DFT results

Q: What does ωB97M(2)//PBE0-D3(BJ) give for the gas-phase reaction TaF3 → TaF2 + F (remark: a ground state's spin is unsure)?
A: The enthalpy change for the reaction at 298 K is 628.1 kJ/mol.

Q: What does PBE0-D3(BJ) give for the gas-phase reaction SiH2Me2 + H2O → SiH2Me(OH) + CH4?
A: The ΔH(298 K) of reaction is -86.8 kJ/mol and the reaction entropy at 298 K and 1 bar is -4 J/(mol K).

Task: estimate the r2SCAN+rVV10//PBE0-D3(BJ) result for the gas-phase reaction CHCCHO → CHCCO + H.
Answer: enthalpy change for the reaction at 298 K 330.4 kJ/mol

Q: What does PBE0-D3(BJ)//ωB97X-D3(BJ) give for gas-phase abstraction from SnCl4 by SiH3 to form SnCl3 and SiH3Cl?
A: The molar reaction enthalpy ΔrH at T = 298 K is -107.6 kJ/mol.

Task: estimate the r2SCAN-D4//ωB97X-D3(BJ) result for the gas-phase ligand exchange Ni(tmeda)Cl2 + BH3 → NiH(tmeda)Cl + BH2Cl (tmeda: tetramethylethylenediamine) (remark: not checked against measurements; a ground state's spin is unsure).
Answer: molar reaction enthalpy ΔrH at T = 298 K 64.2 kJ/mol

Q: What does r2SCAN-D4//PBE0-D3(BJ) give for the gas-phase reaction Ti(CH3CH(CH3)O)4 → Ti(CH3CH(CH3)O)3 + CH3CH(CH3)O (remark: not checked against measurements)?
A: The enthalpy change for the reaction at 298 K is 407.6 kJ/mol.

Task: estimate the optB88-vdW//PBE0-D3(BJ) result for the gas-phase reaction IrCp(CO)2 → Ir(CO)2 + Cp (remark: not checked against measurements; spin-orbit coupling is treated only roughly).
Answer: enthalpy change for the reaction at 298 K 367.4 kJ/mol

Task: estimate the r2SCAN-D4//PBE0-D3(BJ) result for the gas-phase reaction SbH2(NEtMe) → SbH + HNEtMe (remark: not checked against measurements).
Answer: ΔH(298 K) of reaction 68.3 kJ/mol

Task: estimate the PBE0-D3(BJ)//ωB97X-D3(BJ) result for the ligand redistribution HfF4(g) + Al(CH3)2Cl(g) → HfClF3(g) + Al(CH3)2F(g) (remark: not checked against measurements).
Answer: molar reaction enthalpy ΔrH at T = 298 K 0.0 kJ/mol

Task: estimate the ωB97M-V//ωB97X-D3(BJ) result for the gas-phase reaction CH3CH2SH + Si(CH3)(OSiH3)3 → CH4 + Si(OSiH3)3(SCH2CH3) (second reactant: a molecular model of a methyl; surface modeled: a low-k organosilicate) (remark: not checked against measurements).
Answer: molar reaction enthalpy ΔrH at T = 298 K -51.6 kJ/mol, Gibbs free energy change for the reaction at 100 °C and 1 bar -37.0 kJ/mol, Gibbs free energy change for the reaction at 200 °C and 1 bar -32.0 kJ/mol, Gibbs free energy change for the reaction at 300 °C and 1 bar -26.6 kJ/mol and Gibbs free energy change for the reaction at 400 °C and 1 bar -21.0 kJ/mol

Q: What does CCSD(T)//PBE0-D3(BJ) give for the gas-phase reaction Ga(NMe2)3 + H2S → Ga(NMe2)2(SH) + HNMe2 (remark: not checked against measurements)?
A: The ΔH(298 K) of reaction is -53.3 kJ/mol.

Task: estimate the ωB97M(2)//PBE0-D3(BJ) result for the gas-phase reaction Al(CH3CH(CH2)CH3)2(MeCp) → Al(CH3CH(CH2)CH3)(MeCp)(CH3) + CH3CHCH2 (remark: not checked against measurements).
Answer: enthalpy change for the reaction at 298 K 84.0 kJ/mol

Q: What does r2SCAN-D4//ωB97X-D3(BJ) give for the gas-phase reaction NH3 + cyclo[NHSiH2NHSiH2] → NH2SiH2NHSiH2NH2 (second reactant: a molecular model of a silazane ring of two Si; surface modeled: silicon nitride) (remark: not checked against measurements; a structure keeps a stray imaginary mode)?
A: The molar reaction enthalpy ΔrH at T = 298 K is -90.6 kJ/mol.

Task: estimate the PBE0-D3(BJ) result for the gas-phase reaction SiBr3I → SiBr2I + Br (remark: not checked against measurements).
Answer: enthalpy change for the reaction at 298 K 348.6 kJ/mol and reaction entropy at 298 K and 1 bar 152 J/(mol K)

Q: What does r2SCAN-D4//PBE0-D3(BJ) give for the gas-phase reaction WO2Cl → WO2 + Cl?
A: The enthalpy change for the reaction at 298 K is 481.7 kJ/mol.

Q: What does PW6B95-D3(BJ)//ωB97X-D3(BJ) give for the gas-phase protolysis Al(CH3)2Cl + (CH3)2NNH2 → Al(CH3N(CH3)NH)(CH3)2 + HCl?
A: The molar reaction enthalpy ΔrH at T = 298 K is 66.1 kJ/mol.

Task: estimate the r2SCAN-D4//PBE0-D3(BJ) result for the gas-phase reaction Ni(MeCp)2 + NH3 → Ni(MeCp)(NH2) + MeCpH (remark: not checked against measurements).
Answer: ΔH(298 K) of reaction 124.2 kJ/mol

Task: estimate the CCSD(T)//PBE0-D3(BJ) result for the gas-phase reaction Si(NHEt)(NMe2)3 → Si(NH2)(NMe2)3 + C2H4 (remark: not checked against measurements).
Answer: ΔH(298 K) of reaction 65.6 kJ/mol

Task: estimate the ωB97M-V//ωB97X-D3(BJ) result for the ligand redistribution MoF6(g) + Al(CH3)3(g) → Mo(CH3)F5(g) + Al(CH3)2F(g) (remark: not checked against measurements).
Answer: molar reaction enthalpy ΔrH at T = 298 K -80.0 kJ/mol, Gibbs free energy change for the reaction at 100 °C and 1 bar -86.8 kJ/mol, Gibbs free energy change for the reaction at 200 °C and 1 bar -88.9 kJ/mol, Gibbs free energy change for the reaction at 300 °C and 1 bar -91.0 kJ/mol and Gibbs free energy change for the reaction at 400 °C and 1 bar -93.2 kJ/mol

Q: What does PW6B95-D3(BJ)//ωB97X-D3(BJ) give for the gas-phase reaction MoOCl4 + cyclo[OSiH2OSiH2] → MoO(OSiH2OSiH2Cl)Cl3 (second reactant: a molecular model of a siloxane ring of two Si; surface modeled: silica) (remark: not checked against measurements; the new group bends back onto the metal, which a surface may not allow)?
A: The molar reaction enthalpy ΔrH at T = 298 K is -150.4 kJ/mol.

Task: estimate the PBE0-D3(BJ)//ωB97X-D3(BJ) result for the gas-phase reaction WCl5 + Si(OH)(OSiH3)3 → W(OH)Cl4 + SiCl(OSiH3)3 (second reactant: a molecular model of a lone silanol; surface modeled: silica) (remark: not checked against measurements; strong spin-orbit coupling is left out).
Answer: molar reaction enthalpy ΔrH at T = 298 K -0.3 kJ/mol

Task: estimate the r2SCAN-D4//ωB97X-D3(BJ) result for the gas-phase reaction Hf(CH3O)3Cp + Si(NH2)4 → Hf(NHSi(NH2)3)(CH3O)3 + CpH (second reactant: a molecular model of an amino group; surface modeled: silicon nitride) (remark: not checked against measurements; the new group bends back onto the metal, which a surface may not allow).
Answer: molar reaction enthalpy ΔrH at T = 298 K 30.6 kJ/mol

Q: What does CCSD(T)//ωB97X-D3(BJ) give for the gas-phase reaction Al(CH3CH(CH3)O)(CH3)2 + Si(NH2)4 → Al(CH3)2(NH2) + Si(NH2)3(OCH(CH3)2) (second reactant: a molecular model of an amino group; surface modeled: silicon nitride) (remark: not checked against measurements; the pair has a much lower bound form, so the molecule may stay on the site instead)?
A: The molar reaction enthalpy ΔrH at T = 298 K is -4.4 kJ/mol.

Q: What does r2SCAN-D4//PBE0-D3(BJ) give for the gas-phase reaction TaF4(OiPr) → TaF4(OH) + propene (remark: not checked against measurements)?
A: The ΔH(298 K) of reaction is 82.5 kJ/mol.

Q: What does RPBE//PBE0-D3(BJ) give for the gas-phase reaction Ni(EtCp)2 → Ni(EtCp)(CH3) + cyclo[C(CH2)CHCHCHCH] (remark: not checked against measurements)?
A: The enthalpy change for the reaction at 298 K is 182.4 kJ/mol.

Task: estimate the PBE0-D3(BJ) result for the gas-phase reaction HfF4 → HfF3 + F (remark: not checked against measurements).
Answer: enthalpy change for the reaction at 298 K 648.9 kJ/mol and reaction entropy at 298 K and 1 bar 149 J/(mol K)

Q: What does ωB97M-V//ωB97X-D3(BJ) give for the gas-phase ligand exchange Pt(acac)2 + Si2H6 → PtH(acac) + CH3C(O)CHC(CH3)OSiH2SiH3 (acac: acetylacetonate) (remark: not checked against measurements)?
A: The molar reaction enthalpy ΔrH at T = 298 K is 119.5 kJ/mol, the Gibbs free energy change for the reaction at 100 °C and 1 bar is 92.1 kJ/mol, the Gibbs free energy change for the reaction at 200 °C and 1 bar is 85.0 kJ/mol, the Gibbs free energy change for the reaction at 300 °C and 1 bar is 77.8 kJ/mol and the Gibbs free energy change for the reaction at 400 °C and 1 bar is 70.7 kJ/mol.

Q: What does r2SCAN-D4//PBE0-D3(BJ) give for the gas-phase reaction CH3C(CH2)NH2 → CH2C(CH2)NH2 + H (remark: not checked against measurements)?
A: The enthalpy change for the reaction at 298 K is 351.7 kJ/mol.

Q: What does ωB97M-V//PBE0-D3(BJ) give for the gas-phase reaction CoCl2 → CoCl + Cl?
A: The enthalpy change for the reaction at 298 K is 410.1 kJ/mol.

Q: What does ωB97M(2)//PBE0-D3(BJ) give for the gas-phase reaction Rh(cod)Cp → RhCp + cod (cod: 1,5-cyclooctadiene) (remark: not checked against measurements)?
A: The enthalpy change for the reaction at 298 K is 398.8 kJ/mol.

Task: estimate the ωB97M(2)//PBE0-D3(BJ) result for the gas-phase reaction CH3N(CH3)CHCHN(CH3)CH3 → CH3N(CH3)CHCHNCH3 + CH3.
Answer: enthalpy change for the reaction at 298 K 250.6 kJ/mol

Q: What does PBE0-D3(BJ)//ωB97X-D3(BJ) give for gas-phase abstraction from Ga(CH3)3 by CH3 to form Ga(CH2)(CH3)2 and CH4?
A: The molar reaction enthalpy ΔrH at T = 298 K is -23.0 kJ/mol.